Calculated properties

With HSE06, we obtain for Ni₂CoP₂O₈ in P2₁, monoclinic a largest magnitude of the magnetisation integrated over one Co-centred atomic sphere of 2.62 μ_B and a largest magnitude of the magnetisation integrated over one Ni-centred atomic sphere of 1.73 μ_B.

With HSE06, we obtain for K3NaV2Cl9 in C2/m a largest magnitude of the magnetisation integrated over one V-centred atomic sphere of 2.10 μ_B.